{"compound": "ZnInGaO4", "space_group": "R3m", "system": "As on O's site, ordered model, (1 Ga + 3 Zn)-coordinated O site, neutral, 1 unpaired electron, averaged over directions", "method": "PBEsol (partly with r2SCAN force constants) + T-matrix and Boltzmann transport", "remark": "the same calculation in r2SCAN missed its lab check; leaves out scattering by the defect's spin or reorientation; the real, disordered material conducts heat much less well", "defect concentration nd that lowers κL by 10% at 300 K [cm⁻³]": 7.9e+18, "defect concentration nd that lowers κL by 50% at 300 K [cm⁻³]": 1.7e+20}
{"compound": "wurtzite GaN", "space_group": "P63mc", "system": "Cr on Ga's site, neutral, 3 unpaired electrons, averaged over directions", "method": "PBEsol (partly with r2SCAN force constants) + T-matrix and Boltzmann transport", "remark": "the same calculation in r2SCAN missed its lab check; leaves out scattering by the defect's spin or reorientation; from a small supercell, whose images affect the defect strongly; the force constants are rough; sensitive to a small gap between the defect's levels", "defect concentration nd that lowers κL by 10% at 300 K [cm⁻³]": 4.8e+18, "defect concentration nd that lowers κL by 50% at 300 K [cm⁻³]": 7.9e+19}
{"compound": "3C-silicon carbide", "space_group": "F-43m", "system": "Ga_{C} defect, q = +1, 2S = 2, no scattering by free electrons or holes", "method": "PBEsol (partly with r2SCAN force constants) + T-matrix and Boltzmann transport", "remark": "the same calculation in r2SCAN missed its lab check on dopants that give free carriers; the defect's scattering is probably a little low; leaves out scattering by the defect's spin or reorientation; may not be converged in the phonon mesh; rough, as its electronic state depends on the k-points; sensitive to a small gap between the defect's levels", "defect concentration nd that lowers κL by 10% at 300 K [cm⁻³]": 1.1e+18, "defect concentration nd that lowers κL by 50% at 300 K [cm⁻³]": 2.9e+19}
{"compound": "diamond-cubic germanium", "system": "Ta_{Ge} defect, relaxed off-site Ta, interstitial–vacancy-like configuration, defect charge +1, excluding scattering by free electrons and holes", "method": "HSE06 (partly with r2SCAN force constants) + T-matrix and Boltzmann transport", "remark": "the same calculation in r2SCAN missed its lab check on dopants that give free carriers; from a small supercell, whose images affect the defect strongly", "defect concentration nd that lowers κL by 10% at 300 K [cm⁻³]": 5e+18, "defect concentration nd that lowers κL by 50% at 300 K [cm⁻³]": 7.8e+19}
{"compound": "ZB gallium(III) arsenide", "system": "Ti_{Ga} defect, charge state q = 0, spin S = 1/2", "method": "r2SCAN + T-matrix and Boltzmann transport", "remark": "this method missed its lab check; leaves out scattering by the defect's spin or reorientation", "defect concentration nd that lowers κL by 10% at 300 K [cm⁻³]": 1.4e+19, "defect concentration nd that lowers κL by 50% at 300 K [cm⁻³]": 2.3e+20}
{"compound": "bixbyite indium sesquioxide", "system": "Na_{i} defect, defect charge +1, carrier-phonon scattering not included", "method": "HSE06 (partly with r2SCAN force constants) + T-matrix and Boltzmann transport", "remark": "the same calculation in r2SCAN missed its lab check on dopants that give free carriers; the defect's scattering is probably a little low", "defect concentration nd that lowers κL by 10% at 300 K [cm⁻³]": 1.2e+20}
{"compound": "cubic diamond (carbon)", "system": "Ca_{C} defect, electrically neutral", "method": "PBEsol (partly with r2SCAN force constants) + T-matrix and Boltzmann transport", "remark": "the same calculation in r2SCAN missed its lab check; rough, as its electronic state depends on the k-points; the force constants are rough; sensitive to a small gap between the defect's levels", "defect concentration nd that lowers κL by 10% at 300 K [cm⁻³]": 1.2e+18, "defect concentration nd that lowers κL by 50% at 300 K [cm⁻³]": 1.6e+19}